Task: estimate the CCSD(T)//ωB97X-D3(BJ) result for gaseous InMe3(OMe2) (name: (dimethyl ether)trimethylindium) (remark: not checked against measurements; the ion is at best metastable).
Answer: negative-ion vertical detachment energy (ion made up of loosely held fragments) 1.11 eV

Task: estimate the CCSD(T)//ωB97X-D3(BJ) result for gaseous FeCl(CO)3 (name: tricarbonylchloroiron) (remark: not checked against measurements; spin-contaminated).
Answer: VDE (anion) 3.09 eV

Q: What does ωB97M-V//ωB97X-D3(BJ) give for gaseous Mo(NH3) (name: amminemolybdenum) (remark: not checked against measurements)?
A: The negative-ion vertical detachment energy (ion made up of loosely held fragments) is 0.86 eV.

Task: estimate the B2GP-PLYP-D3(BJ)//ωB97X-D3(BJ) result for gaseous SeMe(OSiMe3) (name: methyl(trimethylsiloxo)selenium) (remark: not checked against measurements; spin-contaminated).
Answer: VDE (anion) 2.93 eV

Q: What does CCSD(T)//ωB97X-D3(BJ) give for gaseous BCl2(OtBu) (name: (tert-butoxy)dichloroborane) (remark: not checked against measurements; the ion is at best metastable)?
A: The VDE (anion) is 1.31 eV.

Task: estimate the r2SCAN-D4//ωB97X-D3(BJ) result for gaseous Ni(CO)2(NCMe) (name: (acetonitrile)dicarbonylnickel) (remark: not checked against measurements).
Answer: VDE (anion) 0.92 eV

Task: estimate the r2SCAN-D4//ωB97X-D3(BJ) result for gaseous MoCl3(NCMe) (name: (acetonitrile)trichloromolybdenum) (remark: not checked against measurements).
Answer: vertical detachment energy of the rearranged negative ion 2.86 eV